Simulation summary

r²SCAN+U predicts that Al7W8MoO32 (space group Cm) has a largest atomic moment of 1.62 μB and a magnetisation of 0.00 T.

r²SCAN+rVV10 gives Sc3ZrO (space group Cm) a largest atomic moment of 0.51 μB, a magnetisation of 0.00 T, a size of the spin polarisation at Fermi level of 0.00 % and a lead of parallel spins over the best other order of -22 meV per magnetic atom.

r²SCAN+D4 predicts that Cl₂Y (space group R3m, no. 160) (remark: the magnetic order is undecided) has a largest atomic moment of 0.33 μB, a magnetisation of 0.15 T and a lead of parallel spins over the best other order of 0.0 meV per magnetic atom.

r²SCAN gives Gd2Te4O11 (space group C2/c) a largest atomic moment of 6.87 μB, a magnetisation of 0.00 T and a lead of parallel spins over the best other order of -1 meV per magnetic atom.

r²SCAN+U gives Na₄NpO₅ (space group I4/m, no. 87) a largest atomic moment of 1.02 μB, a magnetisation of 0.00 T and a lead of parallel spins over the best other order of -3 meV per magnetic atom.

r²SCAN gives Fe₅Ga₂Si (space group I4/mmm, no. 139) a largest atomic moment of 2.62 μB, a magnetisation of 0.00 T, a size of the spin polarisation at Fermi level of 0.00 % and a lead of parallel spins over the best other order of -37 meV per magnetic atom.

r²SCAN predicts that SV (space group P6₃/mmc, no. 194) has a largest atomic moment of 2.22 μB, a magnetisation of 0.00 T and a lead of parallel spins over the best other order of -354 meV per magnetic atom.

r²SCAN+U predicts that Mg24Ni7VO32 (space group Pm-3m) has a largest atomic moment of 2.25 μB, a magnetisation of 0.10 T and a lead of parallel spins over the best other order of -104 meV per magnetic atom.

r²SCAN predicts that GdLa₃O₆ (space group Ia-3, no. 206) (remark: the magnetic order is undecided) has a largest atomic moment of 6.87 μB, a magnetisation of 0.46 T and a lead of parallel spins over the best other order of 0.0 meV per magnetic atom.

HSE06 predicts that Cd₁₅MnO₁₆ (space group Im-3m, no. 229) (remark: the magnetic order is undecided) has a largest atomic moment of 4.35 μB and a magnetisation of 0.14 T.

r²SCAN predicts that Bi₁₇O₃₆TiY₆ (space group P1, no. 1) (remark: the magnetic order is undecided) has a largest atomic moment of 0.06 μB and a magnetisation of 0.01 T.

r²SCAN predicts that Ca₇Ce₈H₄₈MnRe₈ (space group F-43m, no. 216) has a largest atomic moment of 4.45 μB, a magnetisation of 0.01 T and a lead of parallel spins over the best other order of -1 meV per magnetic atom.

r²SCAN gives IrSm₃ (space group Pnma, no. 62) (remark: 4f moments left out) a largest atomic moment of 0.04 μB, a magnetisation of 0.03 T and a size of the spin polarisation at Fermi level of 5 %.

r²SCAN gives AlCr₂O₆ (space group P321, no. 150) a largest atomic moment of 1.68 μB, a magnetisation of 0.43 T, a size of the spin polarisation at Fermi level of 100 % and a lead of parallel spins over the best other order of 78 meV per magnetic atom.

r²SCAN gives GaSbTi₆ (space group Amm2, no. 38) a largest atomic moment of 0.92 μB, a magnetisation of 0.00 T, a size of the spin polarisation at Fermi level of 0.00 % and a lead of parallel spins over the best other order of -20 meV per magnetic atom.

r²SCAN+U gives Fe₉O₁₀ (space group P-1, no. 2) a largest atomic moment of 3.93 μB, a magnetisation of 0.35 T and a lead of parallel spins over the best other order of -45 meV per magnetic atom. When Fe0.9O (alloy, Fm-3m) is measured, the saturation magnetisation is 0.276 T (low temperature, anomalous ferromagnetic-like off-stoichiometric sputtered film, antiferromagnetic in bulk, SQUID magnetometry).

r²SCAN+U predicts that Co₈F₄O₁₆P₃Sc (space group P1, no. 1) has a largest atomic moment of 2.87 μB, a magnetisation of 0.00 T and a lead of parallel spins over the best other order of -20 meV per magnetic atom.

r²SCAN predicts that Fe3Al2 (space group Fdd2) has a largest atomic moment of 2.60 μB, a magnetisation of 1.34 T, a size of the spin polarisation at Fermi level of 58 % and a lead of parallel spins over the best other order of 70 meV per magnetic atom.

r²SCAN predicts that gamma′-Co₃Ta has a largest atomic moment of 0.84 μB, a magnetisation of 0.45 T, a size of the spin polarisation at Fermi level of 92 % and a lead of parallel spins over the best other order of 24 meV per magnetic atom.

r²SCAN+rVV10 gives CrTe₃ (space group P2₁/c, no. 14) a largest atomic moment of 3.13 μB, a magnetisation of 0.00 T and a lead of parallel spins over the best other order of -1 meV per magnetic atom.

r²SCAN gives CuSb₂U (space group P2₁/m, no. 11) (remark: the magnetic order is undecided) a largest atomic moment of 2.56 μB, a magnetisation of 0.33 T and a size of the spin polarisation at Fermi level of 69 %.

r²SCAN+U gives BO₆V₃ (space group Pnma, no. 62) a largest atomic moment of 1.51 μB, a magnetisation of 0.72 T and a lead of parallel spins over the best other order of 2 meV per magnetic atom.

r²SCAN+U predicts that F₄Li₂Mn (space group C2/c, no. 15) (remark: the magnetic order is undecided) has a largest atomic moment of 4.23 μB, a magnetisation of 0.77 T and a lead of parallel spins over the best other order of 0.0 meV per magnetic atom.

r²SCAN+rVV10 gives CuCrP2S6 (space group C2) (remark: the magnetic order is undecided) a largest atomic moment of 2.80 μB, a magnetisation of 0.00 T and a lead of parallel spins over the best other order of -1 meV per magnetic atom.